Compound, Space group, System, Theory, Average volume per atom [Å3/atom]
AcSBr, Pbca, -, r2SCAN+rVV10, 32.1
K₁₂VO₁₇P₃, "P1, triclinic", without spin polarization, DFT (r2SCAN), 16.9
Al₂TeS₂, "I4₁md, tetragonal", -, r2SCAN+rVV10, 25.2
Ta₂SrTl₂O₇, "I4/mmm, tetragonal", -, DFT (r2SCAN), 15.2
Au₂Zr₆O, "Fm3̄m, cubic", -, DFT (r2SCAN), 19.1
ThSr₃N₃, "Pm3̄m, cubic", -, DFT (r2SCAN), 20.7
RuB, P-6m2, -, DFT (r2SCAN), 10.1
KZrRh5As2, P4/mmm, -, DFT (PBE), 18.9